First-principles data

| formula | case | method | remark | saddle-point energy with respect to the gaseous reactant [eV] |
|---|---|---|---|---|
| dissociation of adsorbed N2O to adsorbed N2 and O on Ir(111) with 3.1 preadsorbed acetylacetonate ligands per nm² | 1.61 nm² cell, acac: acetylacetonate | RPBE//rev-vdW-DF2 | the layer has a lower arrangement that the search missed; the search may have missed a lower arrangement of the layer | 0.71 |